Formula & Space group & Method & Average Bader charge of Ba [e] & Average Bader charge of Rh [e] & Average Bader charge of Au [e] & Average Bader charge of Ge [e] \\
\hline
Ba$_2$RhAuGe & P4/nmm, No. 129 & DFT (r2SCAN) & 1.19 & -0.61 & -1.41 & -0.36 \\